Task: estimate the TM result for a 2D sheet of Se6SnTaZr (Cm) (1 layer).
Answer: density of states within about 0.2 eV of the Fermi energy 0.256 states/eV per atom

Task: estimate the GGA-PBEsol result for AlBi2Se4 (Pbam).
Answer: density of states within about 0.4 eV of the Fermi energy 0.364 states/eV per atom

Task: estimate the N12 result for the Co4Cu (10-11) surface (R-3m) (8.5 Å film) (remark: doubtful: it includes the strain energy of another functional's geometry).
Answer: surface formation energy 2.6 J m⁻²

Task: estimate the GGA-PBEsol result for a neutral Ru vacancy (next to 2 Co and 10 Ru) in Ru5Co (R32) (24-atom cell) (remark: doubtful).
Answer: total spin moment ms of the cell 1.216 Bohr magnetons and highest spin moment of any atom 0.462 Bohr magnetons

Q: What does r²SCAN give for AgAu9Cu2 (Cmmm)?
A: The density of states within about 0.4 eV of the Fermi energy is 0.262 states/eV per atom, the maximum zone-centre phonon frequency ω_max of the modelled cell is 179.4 1/cm and the ΔE_mix vs. P4/mmm Au3Cu and P4/mmm Au3Ag is 19.35 meV/atom.

Q: What does GGA-PBEsol give for the AlNi7 (100) surface (I4/mmm) (8.7 Å film)?
A: The density of states within about 0.2 eV of the Fermi energy is 1.443 states/eV per atom, the spin polarisation near the Fermi level is -67.42 % and the highest spin moment of any atom is 0.662 Bohr magnetons.

Task: estimate the PBEsol+SOC result for Cr substituting for Sn in 2H-SnS2 (P-3m1) (1 in 9) (remark: doubtful: the moment doesn't fit the electron count, so bands are partly filled on this k-mesh).
Answer: total spin moment ms of the cell 2.114 Bohr magnetons, highest spin moment of any atom 2.589 Bohr magnetons and maximum on-site orbital magnetic moment (absolute value) 0.019 Bohr magnetons

Q: What does r²SCAN give for the (100) surface of TlSe-type InGaTe2 (I4/mcm) (8.3 Å film)?
A: The electron affinity is 4.8 eV.

Task: estimate the r²SCAN result for AgFr3K2P2 (R-3m).
Answer: volume per atom 37 A^3/atom

Q: What does LAK give for Hf2PdNiSi2 (R3m)?
A: The volume per atom is 18 A^3/atom.

Task: estimate the HSE03 result for a 2D sheet of Hf2Se10Sn3 (C2/m) (1 layer).
Answer: ionization potential 6.3 eV

Task: estimate the PET-OMAD-S+D3(BJ) (machine-learned potential) result for Si3Ge2C3 (C2).
Answer: volume per atom 13 A^3/atom

Task: estimate the LDA result for Ca2InBiN (P4/mmm).
Answer: density of states within about 0.4 eV of the Fermi energy 0.214 states/eV per atom

Task: estimate the optB88-vdW result for a neutral As vacancy defect (site 2 of 2) in As4Ga5N (Imm2) (30-atom cell).
Answer: density of states within about 0.4 eV of the Fermi energy 0.116 states/eV per atom

Task: estimate the r2SCAN+SOC result for the Al4Cr (101) surface (I4/m) (12.1 Å film) (remark: doubtful).
Answer: work function φ 4.2 eV

Q: What does LDA give for CoSn4 (Ccce) (remark: doubtful: it includes the strain energy of another functional's geometry)?
A: The formation energy is -0.1 eV atom⁻¹.

Task: estimate the BEEF-vdW result for IO6RhSr (P312).
Answer: direction-averaged hole mass mh (harmonic mean) 3.996 m0

Task: estimate the LDA result for a neutral Hg vacancy defect in Ba2HgPSb (P-1) (30-atom cell, from the pure elements) (remark: doubtful: it includes the strain energy of another functional's geometry).
Answer: defect formation energy 1.5 eV

Q: What does r2SCAN+D4 give for a 2D sheet of Cl2N2S3 (P21) (1 layer) (remark: doubtful)?
A: The ionization potential is 6.3 eV.

Q: What does GGA-PBEsol give for the CaN3Ti2 (010) surface (Immm) (4.1 Å film)?
A: The work function φ is 2.4 eV.

Task: estimate the r²SCAN result for a neutral Ba vacancy defect (site 1 of 2) in Ba2I6KTl (R3) (30-atom cell).
Answer: mean radial displacement of the defect's first coordination shell (positive outward) 0.248 angstrom and greatest distance moved by any host atom 0.492 angstrom

Q: What does r2SCAN+rVV10 give for a neutral S-on-Se antisite in W2SSeTe2 (P3m1) (24-atom cell)?
A: The mean radial displacement of the defect's first coordination shell (positive outward) is -0.030 angstrom and the greatest distance moved by any host atom is 0.032 angstrom.

Task: estimate the TM result for ordered In0.4Ga0.6P (C2).
Answer: computed largest gap near EF 1.460 eV and computed highest occupied to lowest unoccupied eigenvalue gap 1.460 eV
In experiments on In0.4Ga0.6P (alloy, F-43m), the band gap is 1.85 eV (approximate; 30-35 nm film made by In ion implantation of GaP(111) and annealing).

Task: estimate the r²SCAN result for a neutral Ti-on-Hf antisite defect in Hf6N7Ti (R-3) (28-atom cell, from the pure elements) (remark: doubtful).
Answer: defect formation energy -0.1 eV